DFT results

* HF-assisted hydrolysis of the Si–N bond in the silicon nitride cluster model Si(NH2)3-NH2 in aqueous solution, 1 M etchant, 3 more waters treated explicitly, associative channel: ωB97M-V/C-PCM//B3LYP-D4 (remark: this method missed its lab check; the change with temperature is unreliable; ωB97M-V's Si-N barriers are far below those from measured etch rates) log10 of the Eyring rate per bond in s⁻¹ (80 °C, 1 mol/L of etchant) 2.7
* the aqueous cleavage of the Si-N bond of Si(NH2)3-N(SiH3)2 (a cluster model of silicon nitride) by HF with acetic acid, 3 further explicit waters, etchant at 1 mol/L, its parts already together, associative path: LC-ωPBE-D3(BJ)/SMD//B3LYP-D4 (remark: this method missed its lab check; the change with temperature is unreliable; probably overstates the barrier, as another protonated group would leave first; another path, with a much lower barrier, may be taken instead; ωB97M-V's Si-N barriers are far below those from measured etch rates) log10 of the Eyring rate per bond in s⁻¹ (80 °C, 1 mol/L of preassociated etchant) -0.3
* wet-etch step in which aqueous OH⁻ breaks the Si-H bond of the silicon model cluster Si(SiH3)3-H, 1 M etchant, 3 more waters treated explicitly, associative channel: PBE0-D3(BJ)/SMD//B3LYP-D4 (remark: this method missed its lab check; the change with temperature is unreliable) log10 of the Eyring rate per bond in s⁻¹ (80 °C, 1 mol/L of etchant) 1.0
* the aqueous cleavage of the Si-O bond of Si(OH)3-OSiH3 (a cluster model of SiO2) by HF with HCl, 3 further explicit waters, etchant at 1 mol/L, its parts already together, associative path: r2SCAN-D4/SMD//B3LYP-D4 (remark: this method missed its lab check; the change with temperature is unreliable) log10 of the Eyring rate per bond in s⁻¹ (80 °C, 1 mol/L of preassociated etchant) 3.2
* the aqueous cleavage of the Si-Si bond of SiH3-SiH3 (a cluster model of silicon) by HF with acetic acid, 3 further explicit waters, etchant at 1 mol/L, its parts already together, direct path with no adduct: LC-ωPBE-D3(BJ)/SMD//B3LYP-D4 (remark: this method missed its lab check; the change with temperature is unreliable) log10 of the Eyring rate per bond in s⁻¹ (80 °C, 1 mol/L of preassociated etchant) -5.8
* aqueous oxidation of the Si-B bond of SiH2(OH)-BH3⁻ (a cluster model of boron-doped silicon) by HO2⁻, concerted oxidation with 3 additional explicit waters, etchant concentration 1 mol L⁻¹: ωB97M-V/C-PCM//B3LYP-D4 (remark: this method missed its lab check; the change with temperature is unreliable; continuum solvation is poor at so high a charge) log10 of the Eyring rate per bond in s⁻¹ (80 °C, 1 mol/L of etchant) -1.4
* Si–O bond cleavage in the silicon oxynitride cluster model SiF3-OSi(NH2)3 by HF in aqueous solution, 1 M etchant, 3 more waters treated explicitly, associative channel: ωB97M-V/C-PCM//B3LYP-D4 (remark: this method missed its lab check; the change with temperature is unreliable) log10 of the Eyring rate per bond in s⁻¹ (80 °C, 1 mol/L of etchant) 6.8
* the aqueous cleavage of the Si-O bond of Si(OSi(OH)3)2F-OSi(OH)3 (a cluster model of SiO2) by acid hydrolysis with H3O⁺, 3 further explicit waters, etchant at 1 mol/L, associative path: PBE0-D3(BJ)/SMD//B3LYP-D4 (remark: this method missed its lab check; the change with temperature is unreliable; probably too high, as the hydronium must stay beside the bond) log10 of the Eyring rate per bond in s⁻¹ (80 °C, 1 mol/L of etchant) -2.5, log10 of the Eyring rate per bond in s⁻¹ (160 °C, 1 mol/L of etchant) -1.7
* the aqueous cleavage of the Si-N bond of Si(NH2)2F-N(SiH3)2 (a cluster model of silicon nitride) by OH⁻, 3 further explicit waters, etchant at 1 mol/L, associative path: PBE0-D3(BJ)/SMD//B3LYP-D4 (remark: this method missed its lab check; the change with temperature is unreliable; probably overstates the barrier, as another protonated group would leave first; ωB97M-V's Si-N barriers are far below those from measured etch rates) log10 of the Eyring rate per bond in s⁻¹ (80 °C, 1 mol/L of etchant) 3.1
* HF2⁻ attack on a Si(CH3)(OH)2-NHSiH3 cluster representing SiCN with Si–N bond rupture in aqueous medium, 1 M etchant, 3 more waters treated explicitly, associative channel: r2SCAN-D4/SMD//B3LYP-D4 (remark: this method missed its lab check; the change with temperature is unreliable; ωB97M-V's Si-N barriers are far below those from measured etch rates) log10 of the Eyring rate per bond in s⁻¹ (80 °C, 1 mol/L of etchant) 2.9
* the aqueous cleavage of the Si-Cl bond of SiCl(OH)2-Cl by acid hydrolysis with H3O⁺, 3 further explicit waters, etchant at 1 mol/L, associative path: PBE0-D3(BJ)/SMD//B3LYP-D4 (remark: this method missed its lab check; the change with temperature is unreliable; probably too high, as the hydronium must stay beside the bond) log10 of the Eyring rate per bond in s⁻¹ (80 °C, 1 mol/L of etchant) 0.9, log10 of the Eyring rate per bond in s⁻¹ (160 °C, 1 mol/L of etchant) 1.3
* aqueous etch step in which H2O, aided by the F⁻ ion, breaks the Si-O bond of the SiO2 model cluster Si(OSiH3)2(OH)-OSiH3, 1 M etchant, 3 more waters treated explicitly, associative channel: r2SCAN-D4/SMD//B3LYP-D4 (remark: this method missed its lab check; the change with temperature is unreliable) log10 of the Eyring rate per bond in s⁻¹ (80 °C, 1 mol/L of etchant) 2.0
* aqueous oxidation of the Si-Si bond of Si(OH)-Si under the dimer of a nine-atom cage cut from Si(100) and capped with H (a cluster model of silicon) by H2O2, microsolvated by 3 additional H2O, c(etchant) = 1 mol/L, oxidation in multiple steps: ωB97M-V/C-PCM//B3LYP-D4 (remark: this method missed its lab check; the change with temperature is unreliable) log10 of the Eyring rate per bond in s⁻¹ (80 °C, 1 mol/L of etchant) -3.4
* aqueous oxidation of the Si-Si bond of SiH2(OH)-SiH2CH3 (a cluster model of carbon-doped silicon) by H2O2, microsolvated by 3 additional H2O, c(etchant) = 1 mol/L, oxidation in multiple steps: LC-ωPBE-D3(BJ)/SMD//B3LYP-D4 (remark: this method missed its lab check; the change with temperature is unreliable) log10 of the Eyring rate per bond in s⁻¹ (80 °C, 1 mol/L of etchant) -8.5
* aqueous cleavage of the Hf-O bond of Hf(OH)3-OAl(OH)2(H2O) (a cluster model of doped or mixed HfO2) by acid hydrolysis with H3O⁺, 3 extra explicit H2O, [etchant] = 1 M, hydrolysis pathway: PBE0-D3(BJ)/SMD//B3LYP-D4 (remark: this method missed its lab check; the change with temperature is unreliable; the metal has fewer neighbors than in many solids, so may react far more easily than its film; the metal may hold too few waters; ωB97M-V's barriers on metals are below measured ones; forms with a further bridge, which can be much lower, were left out) log10 of the Eyring rate per bond in s⁻¹ (80 °C, 1 mol/L of etchant) 5.4, log10 of the Eyring rate per bond in s⁻¹ (160 °C, 1 mol/L of etchant) 6.6
* Si-N cleavage by F⁻(aq) + NH4⁺(aq) in SiF3-N(SiH3)2 (SiN cluster model), associative reaction path, 1 M etchant as a preformed complex, 3 added explicit waters: LC-ωPBE-D3(BJ)/SMD//B3LYP-D4 (remark: this method missed its lab check; the change with temperature is unreliable; ωB97M-V's Si-N barriers are far below those from measured etch rates) log10 of the Eyring rate per bond in s⁻¹ (80 °C, 1 mol/L of preassociated etchant) 6.2